Simulation summary

1. LaPt2Zn3 (P6/mmm): HSE06 N(E) within ~0.2 eV of EF 0.413 states/eV per atom
2. PtZn3 (P63/mmc): HSE06 N(E) within ~0.2 eV of EF 0.286 states/eV per atom
3. Si2Ge3C (Imm2): SCAN+rVV10 N(E) within ~0.2 eV of EF 0.026 states/eV per atom
4. RuFeO3 (Amm2): optB88-vdW (remark: not the ground state) N(E) within ~0.2 eV of EF 0.747 states/eV per atom, spin polarisation in the vicinity of the Fermi level 4.54 %, largest local magnetic moment (spin contribution) 3.039 μ_B
5. Ba2Ag2In (Immm): WC N(E) within ~0.2 eV of EF 0.684 states/eV per atom
6. MgNiP (P63/mmc): LDA N(E) within ~0.2 eV of EF 0.544 states/eV per atom
7. CuP (Cmcm): rev-vdW-DF2 (remark: doubtful) N(E) within ~0.2 eV of EF 0.410 states/eV per atom, average electron speed at the Fermi level 7.127 10⁵ m/s
8. TiZrNb2Si2 (I4mm): r²SCAN N(E) within ~0.2 eV of EF 0.478 states/eV per atom
9. Co2AlSi2 (P-3m1): r2SCAN+rVV10 N(E) within ~0.2 eV of EF 0.284 states/eV per atom
10. HfTaCoNi (Amm2): HSE12s N(E) within ~0.2 eV of EF 0.340 states/eV per atom, average electron speed at the Fermi level 3.136 10⁵ m/s
11. YAg5As (P4/mmm): HSE06 N(E) within ~0.2 eV of EF 0.341 states/eV per atom
12. OsGa (Pm-3m), same cell size and shape as FeGa: HISS N(E) within ~0.2 eV of EF 0.635 states/eV per atom, average electron speed at the Fermi level 6.967 10⁵ m/s